{"formula": "Ru5V3", "sg": "Pbam, no. 55", "case": "Fe_V center (8-fold site), 1/12 substitution", "xc": "r²SCAN+rVV10", "average DOS within approximately ±0.4 eV of the Fermi level [states/eV per atom]": 0.556, "near-EF spin polarization [%]": 4.67, "cell spin magnetic moment [Bohr magnetons]": 3.721, "max. atomic spin moment ms [Bohr magnetons]": 3.042}